First-principles data

According to r²SCAN+rVV10, SrPu$_2$S$_4$ in Cmcm, no. 63 has a Bader partial charge averaged over Sr sites of 1.55 e, a Bader partial charge averaged over Pu sites of 1.82 e and a Bader partial charge averaged over S sites of -1.30 e.